Calculated properties

α-cristobalite SiO2(101) slab bearing 4.9 single silanols (≡Si-OH) per square nanometer of surface, band of the antisymmetric Si-O stretch of O bonded to La and two Si (one mode per cell) at the reacting site after the step La-O-H* + HfCl4 → La-O-HfCl3* + HCl (earlier: LaCp3 binds at O-H and loses Cp as CpH, then H2O replaces the grafted group's Cp with OH, releasing CpH (twice)), lateral cell size 1.6 nm² / r2SCAN+rVV10 (remark: not checked against measurements; the product may have lower forms) / IR band intensity per simulation cell (electric field along the surface normal) 150 km/mol